Task: estimate the r²SCAN result for LuMn<sub>6</sub>Se<sub>8</sub> (Fm-3m, No. 225) (-1% uniaxial deformation along [111]) (remark: not the ground state).
Answer: cell volume per atom 30.8 Å^3/atom

Task: estimate the SevenNet-0 (machine-learned potential) result for ZnInAsSe (R3m).
Answer: cell volume per atom 26.9 Å^3/atom